* gaseous AsCl2(OiPr), name: dichloro(isopropoxy)arsine: ωB97X-D3(BJ) distance from central As to ligand Cl 2.184 Å, interatomic distance d(As-O) 1.733 Å, Cl–As–Cl angle 97 deg, Cl-As-O bond angle 100 deg